optB88-vdW gives CuPo (F-43m, cubic) a density of states within about 0.2 eV of the Fermi level of 0.837 states/eV per atom, a mean Fermi velocity of 5.645 10⁵ m/s, a shear modulus (Hill average) of 3.82 GPa, a Young's modulus (Hill average) of 11.14 GPa, an elastic constant C11 of 47.62 GPa and an elastic constant C12 of 44.52 GPa.